{"compound": "monoclinic Cu₂MgF₈", "space_group": "P2₁/c", "method": "r2SCAN", "V/N [Å³/atom]": 11.9}
{"compound": "CrO(SeO4)", "space_group": "P-1", "method": "r2SCAN", "average QTAIM charge of Cr [e]": 2.12, "average QTAIM charge of Se [e]": 3.00, "average QTAIM charge of O [e]": -1.02}
{"compound": "hexagonal ScBi", "space_group": "P6₃/mmc", "method": "r²SCAN+rVV10", "principal EFG component V_zz at the Sc site [×10²¹ V/m²]": -2.34, "quadrupole asymmetry parameter for scandium": 0.00, "absolute value of eQV_zz/h at the scandium nucleus [MHz]": 12.5, "highest-frequency Sc NQR line [MHz]": 2.67, "principal EFG component V_zz at the Bi site [×10²¹ V/m²]": 0.38, "quadrupole asymmetry parameter for bismuth": 0.00}
{"compound": "YCo3", "space_group": "Cmcm", "method": "HSE06", "theoretical bandgap energy [eV]": 0.00}
{"compound": "triclinic SrCoRhO₆", "space_group": "P1", "method": "r²SCAN+U", "stiffness coefficient c24 [GPa]": -1.2, "stiffness coefficient c25 [GPa]": -17.6, "stiffness coefficient c26 [GPa]": -3.3, "stiffness coefficient c34 [GPa]": 0.6, "stiffness coefficient c35 [GPa]": 0.2, "stiffness coefficient c36 [GPa]": 0.7}
{"compound": "monoclinic C₈H₄N₄S₂", "space_group": "P2₁/c", "method": "r²SCAN+rVV10", "mean Bader basin volume V_Bader of C [Å3]": 8.8, "mean Bader basin volume V_Bader of H [Å3]": 6.4, "mean Bader basin volume V_Bader of N [Å3]": 15.8, "mean Bader basin volume V_Bader of S [Å3]": 24.3}
{"compound": "Sc3HfBi4", "space_group": "Cmmm", "method": "r²SCAN+rVV10", "ε_1 at 633 nm": 11, "imaginary permittivity ε″ at 633 nm": 17}
{"compound": "monoclinic Pd₃Bi₂Sb₂", "space_group": "C2/m", "method": "r2SCAN", "principal EFG component V_zz at the Bi site [×10²¹ V/m²]": -26.6, "quadrupole asymmetry parameter for bismuth": 0.90, "absolute value of eQV_zz/h at the bismuth nucleus [MHz]": 271, "highest-frequency Bi NQR line [MHz]": 42.2, "principal EFG component V_zz at the Sb site [×10²¹ V/m²]": -6.03, "quadrupole asymmetry parameter for antimony": 0.33}
{"compound": "monoclinic Sr₂Rh₃O₈", "space_group": "C2/m", "method": "r2SCAN", "principal EFG component V_zz at the Sr site [×10²¹ V/m²]": -6.68, "quadrupole asymmetry parameter for strontium": 0.45, "absolute value of eQV_zz/h at the strontium nucleus [MHz]": 49.3, "highest-frequency Sr NQR line [MHz]": 8.08}
{"compound": "monoclinic Rb₂NpPu₂S₆", "space_group": "C2/m", "method": "r²SCAN+rVV10", "Np–S nearest-neighbor distance [Å]": 2.71, "Pu–S nearest-neighbor distance [Å]": 2.79, "Rb–S nearest-neighbor distance [Å]": 3.35}
{"compound": "TiNbSe4", "space_group": "C2/m", "method": "r²SCAN+rVV10", "bulk modulus [GPa]": 41}
{"compound": "trigonal K₂LiFeH₆", "space_group": "P3̄m1", "method": "HSE06", "theoretical smallest direct gap [eV]": 3.52}
{"compound": "orthorhombic Y₂ScRu₂", "space_group": "Immm", "method": "r2SCAN", "number of electrons in occupied 4d states per Y atom": 1.9, "centre of gravity of the occupied Y 4d states with respect to the Fermi energy [eV]": -1.84, "number of electrons in occupied 3d states per Sc atom": 1.7, "centre of gravity of the occupied Sc 3d states with respect to the Fermi energy [eV]": -1.67, "number of electrons in occupied 4d states per Ru atom": 7.6, "centre of gravity of the occupied Ru 4d states with respect to the Fermi energy [eV]": -1.76}
{"compound": "monoclinic C₁₅H₁₀KNO₅", "space_group": "P2₁", "method": "HSE06", "theoretical bandgap energy [eV]": 2.93}
{"compound": "orthorhombic VWMo₁₄", "space_group": "Cmmm", "method": "r2SCAN", "interband part of Im ε(ω) at a photon energy of 0.5 eV": 19, "interband part of Im ε(ω) at a photon energy of 0.75 eV": 20, "interband part of Im ε(ω) at a photon energy of 1 eV": 23, "interband part of Im ε(ω) at a photon energy of 1.25 eV": 25, "interband part of Im ε(ω) at a photon energy of 1.5 eV": 28, "interband part of Im ε(ω) at a photon energy of 2 eV": 30}
{"compound": "Pt8SiB2", "space_group": "C2/m", "method": "r2SCAN", "ε_1 at 633 nm": -1.9, "imaginary permittivity ε″ at 633 nm": 21}
{"compound": "hexagonal NdZn₅", "space_group": "P6/mmm", "method": "r2SCAN", "DOS at E_F [per eV per atom]": 0.32}
{"compound": "triclinic C₁₈H₂₄N₆O₆S₂", "space_group": "P1̄", "method": "r²SCAN+rVV10", "stiffness coefficient c45 [GPa]": 0.8, "stiffness coefficient c46 [GPa]": -0.1, "stiffness coefficient c56 [GPa]": -0.1}
{"compound": "orthorhombic K₂TlTe₂", "space_group": "Ibam", "method": "r²SCAN+rVV10", "CIELAB lightness": 55, "CIELAB a*": 10, "CIELAB b* (+ yellow, − blue)": -1, "metric chroma C*_ab": 10}
{"compound": "monoclinic RhAsP", "space_group": "P2₁/c", "method": "HSE06", "theoretical bandgap energy [eV]": 0.91}
{"compound": "Cu4Zn8In", "space_group": "I4/mmm", "method": "r2SCAN", "interband part of Im ε(ω) at a photon energy of 0.5 eV": 109, "interband part of Im ε(ω) at a photon energy of 0.75 eV": 111, "interband part of Im ε(ω) at a photon energy of 1 eV": 102, "interband part of Im ε(ω) at a photon energy of 1.25 eV": 65, "interband part of Im ε(ω) at a photon energy of 1.5 eV": 44, "interband part of Im ε(ω) at a photon energy of 2 eV": 22}
{"compound": "orthorhombic In₃AsSe₃", "space_group": "Pmn2₁", "method": "r²SCAN+rVV10", "mean Bader basin volume V_Bader of In [Å3]": 21.8, "mean Bader basin volume V_Bader of As [Å3]": 31.9, "mean Bader basin volume V_Bader of Se [Å3]": 35.6}
{"compound": "monoclinic MnSbS₂Br", "space_group": "C2/m", "method": "r²SCAN + spin-orbit coupling", "MAE density [MJ/m³]": 0.19, "magnetocrystalline anisotropy energy [meV per magnetic atom]": 0.13}
{"compound": "hexagonal MgHf₄GaC₂", "space_group": "P6̄m2", "method": "r2SCAN", "spectral extent of optical hyperbolicity [eV]": 0.00, "average interband ε₂ between 800 and 2500 nm": 25}